Al₂Ca₃Te₆ [R3]
functional: HSE06
theoretical Eg (direct): 1.513 eV

ordered Na₀.₅Li₀.₅TaS₂ [P3̄m1], biaxially strained by -1.5% in the (0001) plane
functional: HSE06
theoretical Eg (direct): 2.109 eV
elastic strain energy: 5.765 meV/atom
avg. in-plane stress (+ = tension): -3.811 GPa